Computed values

Within r²SCAN, Zr6CoSe2 (P-62m, No. 189) is found to have a bandwidth of hyperbolic dispersion of 0.07 eV and a mean imaginary dielectric constant ε₂ due to interband transitions at wavelengths of 800 to 2500 nm of 45.
SrMgSn(PO4)2 (P-1) was studied in r²SCAN, where its bulk elastic modulus equals 35 GPa.